Simulation summary

InGaZnO4 (amorphous, quench rate = 270 K/ps), O atom (bonded to 2 In and 1 Ga at 1.81 to 2.14 Å), defect-free quenched configuration #6 by DFT (r2SCAN) (remark: such values missed their lab check; a learned potential made the glass) -> ¹⁷O QCC (C_Q) 4.77 MHz, EFG asymmetry parameter η 0.33